Calculated properties

N2H4* → 2 NH2* on F-precovered Mo(110) (10.7 F/nm²), A = 1.12 nm²; RPBE//rev-vdW-DF2 (remark: the layer has a lower arrangement that the search missed; any barrier to entering the layer is left out); E_TS relative to the gas-phase reactant: -0.47 eV
reaction NH3* → NH2* + H* on Ru(0001) precovered with 1.3 chd per nm², 1.59 nm² cell, chd: 1,3-cyclohexadiene; optB88-vdW//rev-vdW-DF2 (remark: the same calculation in rev-vdW-DF2 missed its lab check on clean surfaces' barriers; the search may have missed a lower arrangement of the layer; any barrier to entering the layer is left out); E_TS relative to the gas-phase reactant: 0.22 eV